With r2SCAN, we obtain for AlSiCN (P3m1) (+1.5% biaxial strain in the (11-20) plane) a theoretical smallest direct gap of 4.449 eV.